Calculated properties

Crystal & Symmetry & Theory & Bandgap difference (lowest direct − fundamental, DD-r2SCANH) [eV] \\
\hline
K$_2$Ge$_2$O$_5$ & C2/c & DD-r2SCANH with spin-orbit coupling & 0.00 \\